{"formula": "amorphous In-Ga-Zn oxide (In:Ga:Zn = 1:4:1)", "case": "Ga atom (neighbours O at 1.82, 1.87 and 1.89 Å; nearest metal Ga at 2.97 Å; 1.66 Å from the defect) with the most spin in its sphere at an O vacancy (charge +1; the missing O was bonded to 3 Ga and 1 Zn; nearest metals Ga at 1.7 Å, Ga at 2.0 Å, Ga at 2.4 Å, Zn at 2.6 Å and Ga at 3.6 Å)", "xc": "LAK on r²SCAN geometries", "remark": "not checked against measurements; a learned potential made the glass; the isotropic part lacks core polarization; this form is never the stable one in HSE06", "⁶⁹Ga isotropic hyperfine coupling constant [MHz]": 1805, "principal value of A(⁶⁹Ga) with the smallest magnitude [MHz]": 1732, "intermediate-magnitude principal value of the ⁶⁹Ga hyperfine tensor [MHz]": 1737, "principal value of A(⁶⁹Ga) with the largest magnitude [MHz]": 1946}
{"formula": "free-standing (001) slab of polar orthorhombic (Pca21) HfO2 with 4 cation layers", "case": "polar axis c, 1×2 cell, with 1 × (O²⁻ added on the positive face and O²⁻ taken off on the negative face) per 52 Å² cell, faces named by its polarization as cut", "xc": "r²SCAN+rVV10", "remark": "not checked against measurements; the film left that phase as it relaxed, and what it became depends on the search; rough, as the bare film leaves this phase", "energy of the modified slab minus that of the bare slab, per pair of charges added to the faces [eV]": 0.429}
{"formula": "Mo(110)/a-SiO2/Mo(110) stack with 1.8 extra O atoms per nm²", "case": "model's 4 Mo atoms bonded to seven Mo and two O in the electrode in a stack", "xc": "PBEsol on r²SCAN geometries", "remark": "atoms' shifts narrowly missed their lab check; one small model of the interface; the stack has a lower, rebuilt form", "initial-state ⟨ΔE_B⟩ of Mo 3d referenced to the mean line inside the electrode [eV]": 0.27, "minimum initial-state Mo 3d core-level shift relative to the mean line inside the electrode [eV]": 0.16, "max. initial-state Mo 3d BE shift vs. the mean BE inside the electrode [eV]": 0.41}
{"formula": "aqueous reaction between the HF2⁻ anion and Si(OH)F2-H that breaks the Si–H bond", "case": "3 further explicit waters, etchant at 1 mol/L, associative path", "xc": "PBE0-D3(BJ)/SMD//B3LYP-D4", "remark": "this method missed its lab check; the change with temperature is unreliable", "common logarithm of the transition-state theory (TST) rate per bond per second in 1 molar etchant at 80 °C": 5.2}
{"formula": "adsorbed Cl atom (Cl_ad) on free-standing monolayer 1T-ZrS2", "xc": "rev-vdW-DF2", "favored charge state with the Fermi energy at the gap centre [e]": -1}
{"formula": "gaseous Ru(CO)(PF3)", "case": "name: carbonyl(trifluorophosphine)ruthenium", "xc": "ωB97X-D3(BJ)", "remark": "a ground state's spin is unsure", "vibrational zero-point energy [eV]": 0.527, "lowest normal-mode frequency (harmonic) [1/cm]": 35, "harmonic wavenumber of the highest-frequency mode [1/cm]": 2061}
{"formula": "hydroxylated α-Al2O3(0001) surface with 15.3 bridging OH groups per nm²", "case": "band of the O-H stretch of weakly hydrogen-bonded OH bonded to two Al (3 modes per cell) at the reacting site after the step O-H* + HfCl4 → O-HfCl3* + HCl, 1.4 nm² cell", "xc": "rev-vdW-DF2", "remark": "such values missed their lab check in r2SCAN+rVV10; the product may have lower forms", "harmonic band position averaged over modes with intensities as weights [1/cm]": 3572}
{"formula": "reaction MgClBr(g) → MgBr(g) + Cl(g)", "xc": "ωB97M-V//ωB97X-D3(BJ)", "remark": "not checked against measurements", "BDE at 0 K [eV]": 4.78}
{"formula": "SiH3N(CH3)2(ads) → SiH2N(CH3)2(ads) + H(ads) on Si-terminated TaSi2(10-12)", "xc": "rev-vdW-DF2", "Si-H bond length in the transition state (breaking bond) [Å]": 2.15, "ν_imag of the transition state (magnitude, slab frozen) [1/cm]": 545, "net Bader charge of the adsorbate at the transition state [e]": -0.84, "zero-point vibrational energy correction to the forward reaction barrier [eV]": -0.07}
{"formula": "shorted metal-ferroelectric-metal structure of Pca2_1 HfO2(111) with N-terminated MoN(0001) as top and bottom electrodes", "case": "6 cation planes thick, NiAs-type MoN strained to fit the film, abrupt single-domain model, polarization counted from cubic fluorite", "xc": "LDA on r²SCAN+rVV10 geometries", "remark": "the same calculation in HSE06 missed its lab check; the electrode is strained by up to 5.9%; an electrode reconstructed", "electron Schottky barrier height with polarization pointing away from the interface [eV]": 2.88, "Schottky barrier for electrons Φ_Bn (P toward the contact) [eV]": 2.70, "p-type Schottky barrier with polarisation pointing away from the interface [eV]": 1.37, "hole injection barrier at the electrode to which the polarization points [eV]": 1.55}
{"formula": "reaction Al(CH3CH(CH2)CH3)2(N(CH3)2)* → Al(CH3CH(CH2)CH3)2* + N(CH3)2* on Al-terminated Al3Ta(110)", "xc": "r²SCAN+rVV10//rev-vdW-DF2", "remark": "this method puts whole depositions too far uphill", "ΔE_rxn (species adsorbed separately) [eV]": 0.32}
{"formula": "MgO", "case": "Mg-site Y (YMg)", "xc": "DD-RSH-CAM", "remark": "a lower state may be missing; a further charge may be stable; this method missed its lab check", "highest stable defect charge state [e]": 1, "lowest thermodynamically stable charge state [e]": 0.00}
{"formula": "amorphous In-Ga-Zn oxide (In:Ga:Zn = 1:3:6)", "case": "Zn atom (bonded to 4 O; 3.78 Å from the defect) at interstitial H (charge +1; as a hydroxyl; nearest metals Ga at 2.4 Å, Zn at 2.4 Å, Zn at 2.6 Å, Ga at 3.2 Å and Zn at 3.4 Å)", "xc": "LAK on r²SCAN geometries", "remark": "such values missed their lab check; a learned potential made the glass", "⁶⁷Zn quadrupolar coupling constant C_Q [MHz]": 23.1}
{"formula": "rhombohedral LaAlO3", "case": "H interstitial defect (H_{i}), charge +1, atom: Al with 6 O at 1.81 to 2.07 Å, 2.0 Å from the defect", "xc": "PBEsol ΔSCF on r²SCAN geometries", "remark": "such values missed their lab check, which had only other elements", "Al 2p core-level shift (CLS) referenced to the ideal bulk crystal [eV]": 0.33}
{"formula": "unsupported (101) nanosheet comprising 5 cationic layers of t-ZrO2 (P42/nmc)", "case": "indexed on a 3.6 × 3.6 × 5.2 Å cell, with 4 × (O added as a peroxide) on each face per 45 Å² cell", "xc": "r²SCAN+rVV10", "remark": "not checked against measurements; the k-mesh can miss a band edge", "IP (surface with the higher vacuum level) [eV]": 7.44, "depth of the valence band maximum below the lower of the two surface vacuum levels [eV]": 7.29, "electron affinity of the surface with the higher vacuum level [eV]": 4.20, "depth of the conduction band minimum below the lower of the two surface vacuum levels [eV]": 4.06, "calculated bandgap (counting any surface states) [eV]": 3.2}
{"formula": "product complex of the gas-phase protolysis ScCp3 + HCl → ScCp2Cl + CpH", "case": "singlet", "xc": "ωB97M-V//ωB97X-D3(BJ)", "remark": "not checked against measurements", "enthalpy change from the free reactants at 298 K [kJ mol⁻¹]": -139.0}
{"formula": "an O vacancy with 2 Y in place of 2 Hf beside it near the interface of amorphous HfO2 on amorphous InGaZnO4", "case": "0.0 Å into the amorphous HfO2 from interface 1", "xc": "HSE06", "remark": "one site in one model; this method missed its lab check", "Fermi-contact term A_iso for In-115, atom of highest spin density, q = -1 [MHz]": 5442.1}
{"formula": "Cp adsorbed on Ir(111)", "xc": "rev-vdW-DF2", "d(C_ads–Ir_surf), shortest [Å]": 2.13, "longest intra-adsorbate C-C bond length [Å]": 1.50}
{"formula": "low-density amorphous InGaZnO4 (4.75 g/cm³)", "case": "Zn atom (bonded to 3 O and 1 H; to 3 O without the defect; 1.87 Å from the defect) at interstitial H (charge -1; as H on metal; nearest metals In at 1.9 Å, Zn at 1.9 Å, In at 2.3 Å, Ga at 3.1 Å and In at 3.3 Å)", "xc": "LAK on r²SCAN geometries", "remark": "such values missed their lab check; a learned potential made the glass; usually not the lowest form at this charge; includes a lasting rearrangement of the glass; the sign means little, as η is near 1", "⁶⁷Zn quadrupolar coupling constant C_Q [MHz]": -36.1}
{"formula": "SiO2(101) (α-cristobalite, 4.9 Si–CH3 nm⁻²)", "case": "surface O atom (bonded to 2 Si; 2.8 Å below the surface's top heavy atom; one of 8 alike)", "xc": "HSE06 ΔSCF on r²SCAN+rVV10 geometries", "remark": "its lab check passed, but had no case like this", "O 1s binding energy (referenced to the vacuum level, calibrated to one measured line) [eV]": 536.77}
{"formula": "Be + Tl system (two neutral atoms in free space)", "case": "lowest electronic state found, classical scattering by the repulsive part of the potential, Tl striking Be at rest, by laboratory energy", "xc": "scalar-relativistic r²SCAN", "remark": "not checked against measurements", "cross-section for nuclear stopping at an energy of 2368 eV [eV Å²]": 513, "cross-section for nuclear stopping at an energy of 7103 eV [eV Å²]": 862, "cross-section for nuclear stopping at an energy of 23678 eV [eV Å²]": 1310, "cross-section for nuclear stopping at an energy of 71035 eV [eV Å²]": 1720}
{"formula": "surface reaction AlF(ads) + H(ads) → Al(ads) + HF(ads) on W(110)", "xc": "optB88-vdW//rev-vdW-DF2", "remark": "this method puts whole depositions too far uphill", "ΔE_rxn (species adsorbed separately) [eV]": 2.45}
{"formula": "Y adatom on free-standing 1L 1H-WS2 with one V_W point defect", "xc": "r²SCAN+rVV10", "remark": "not checked against measurements; leaving the opening costs more", "penetration barrier through the sheet from the most stable site [eV]": 3.69}
{"formula": "cubic Al3Sc", "sg": "Pm-3m", "case": "free-standing (111) nanofilm (thickness 3.07 nm), 13 atomic layers, with 3.5 H atoms/nm² adsorbed in an ordered layer on the top face, 300 K, current along [10-1]", "xc": "r2SCAN", "remark": "not checked against measurements", "width-normalized ballistic conductance at ΔE_F = -0.2 eV [G₀/nm]": 15.5, "width-normalized ballistic conductance at ΔE_F = -0.1 eV [G₀/nm]": 14.1, "width-normalized ballistic conductance at ΔE_F = +0.1 eV [G₀/nm]": 15.3, "width-normalized ballistic conductance at ΔE_F = +0.2 eV [G₀/nm]": 14.8}